amorphous SiO2 with 4.1 OH per nm², reaction O-[C5H13O2Si]* + MoF6 → O-MoF5* + [C5H13O2Si]F at a full inhibitor layer of trimethoxy(propyl)silane (bound by Si(nPr)(OMe)3 + H* → SiC5H13O2* + CH4O; 2.8 per nm²), less one molecule per cell,, 1.45 nm² cell, gas at 10 Pa; transition-state theory on optB88-vdW//r2SCAN+rVV10 (remark: not checked against measurements; from a constrained structure, not a true saddle; one patch of a glass that a learned potential made; the separated products may be too high; the slab has a lower form; with estimated vibrations); log10 of the net rate per site in s⁻¹ at 250 °C, ignoring competing reactions -12.4; log10 of the net rate per site in s⁻¹ at 400 °C, ignoring competing reactions -9.8; log10 of the net rate per site in s⁻¹ at 550 °C, ignoring competing reactions -8.0